Hg2PbS2Se [I-4m2, #119] by PBE -> volume 31 Å³/atom